DFT results

HSE06+D3 predicts that AgGaP2S6 (C2) has a mean shortest distance from S to any other atom of 2.022 Å.
PBEsol predicts that the (100) surface of Li2BaAs2 (I4/mmm) (6.7 Å film) has a CBM depth below vacuum of 2.68 eV.
HISS gives a (10-11)-oriented surface of PtAg$_2$ (No. 164) (11.4 Å film) a DOS near E$_F$ (about ±0.2 eV) of 0.271 states/eV per atom.
LDA predicts that a (11-20)-oriented surface of Al$_5$P$_2$AsSb$_2$ (No. 160) (8.2 Å film) has an ionization energy of 5.27 eV.
PBEsol gives Hf2TaNbCr2N6 (C2) an average nearest-neighbor distance around Nb (CN = 6) of 2.203 Å and an average nearest-neighbor distance around Ta (CN = 6) of 2.169 Å.
HSE06 gives a (100)-oriented surface of Li$_2$SrSnSe$_4$ (No. 121) (10.5 Å film) a theoretical min. direct gap of 2.929 eV.
PBEsol predicts that Ge incorporated on the C sublattice (Ge$_\text{C}$) in Mn$_{23}$C$_6$ (No. 225) (1 in 6) (remark: doubtful) has a unit-cell parameter a of 10.41 Å, an average distance from the dopant site to its 8 nearest neighbors of 2.272 Å and a volumetric strain based on volume per atom of 4.894 %.
r²SCAN predicts that Ti$_{17}$Sn (No. 67) (far pair) has a shortest Sn–Sn distance of 5.390 Å.